Fe₂BrF₅ (Cmmm) | r2SCAN+rVV10 | heat of formation -2.27 eV per atom
NiCa₂Ge₆ (C2/m) | r²SCAN | heat of formation -0.41 eV per atom
LiAgF3 (Pca21) | r²SCAN | heat of formation -2.02 eV per atom
AlWGe (I4mm) | GGA-PBE | heat of formation -0.03 eV per atom
L10 NiFe (P4/mmm) | r²SCAN | heat of formation -0.10 eV per atom
RhTe (P6₃/mmc) | r2SCAN+rVV10 | heat of formation -0.35 eV per atom
SrLiN (P4₂/mmc) | r²SCAN | heat of formation -0.61 eV per atom
AlCuNi₆ (P4/mmm) | r²SCAN | heat of formation -0.17 eV per atom
NbCoAs (Pnma) | r²SCAN | heat of formation -0.50 eV per atom
MgRbI₃ (Pnma) | r2SCAN+rVV10 | heat of formation -1.43 eV per atom
GaSc₃Ge (Cmmm) | r²SCAN | heat of formation -0.72 eV per atom
Heusler SnVCo₂ | r²SCAN | heat of formation -0.08 eV per atom